| compound | system | theory | remark | result |
|---|---|---|---|---|
| a-InGaZnO₄ functionalized with OH at 6.9 groups/nm² | surface Ga atom (bonded to 4 O; 1.7 Å below the adsorbate-free surface's top heavy atom) beside the adsorbed product of the step O-In(acac)2* + H2O → O-In(OH)(acac)* + Hacac (earlier: In(acac)3 binds at O-H and loses acac as Hacac), coverage 0.86 per nm² | HSE06 ΔSCF on r2SCAN+rVV10 geometries | its lab check passed, but had no case like this; one small patch, and a learned potential made the glass; the surface is metastable, as it has a lower form; the product may have lower forms | Ga 2p3/2 chemical shift referenced to the substrate's own Ga 2p3/2 line -0.17 eV |
| clean (110) surface of In₀.₅Ga₀.₅As | surface Ga atom (bonded to 3 As, and to O of the adsorbate; 0.6 Å below the adsorbate-free surface's top heavy atom) beside intact adsorbed iPrOH, coverage 0.69 per nm² | r2SCAN ΔSCF on r2SCAN+rVV10 geometries | its lab check passed, but had no case like this; the alloy is an ordered stand-in | Ga 2p3/2 chemical shift referenced to the substrate's own Ga 2p3/2 line 0.11 eV; initial-state term of ΔEB(Ga 2p3/2) relative to the substrate line -0.22 eV; final-state (screening) contribution to the Ga 2p3/2 binding energy shift from the substrate line 0.33 eV |
| clean (110) surface of GaAs | Ga atom (in C4H10Ga; bonded to 2 C, and to 2 As of the surface) of reacted GaEt3 (split into C4H10Ga (on As) and C2H5 (on Ga)), coverage 0.74 per nm² | r2SCAN ΔSCF on r2SCAN+rVV10 geometries | its lab check passed, but had no case like this; other products may be lower | Ga 2p3/2 chemical shift referenced to the substrate's own Ga 2p3/2 line -0.02 eV; initial-state term of ΔEB(Ga 2p3/2) relative to the substrate line -0.45 eV; final-state (screening) contribution to the Ga 2p3/2 binding energy shift from the substrate line 0.43 eV |
| clean 4H-SiC(112̄0) surface | Ga atom (in C2H6Ga; bonded to 2 C, and to C of the surface) of reacted GaMe3 (split into C2H6Ga (on C) and CH3 (on Si)), coverage 0.93 per nm² | HSE06 ΔSCF on r2SCAN+rVV10 geometries | not checked against measurements; other products may be lower | Ga 2p3/2 binding energy minus that of Ga bonded to 3 C in gaseous trimethylgallium -0.47 eV |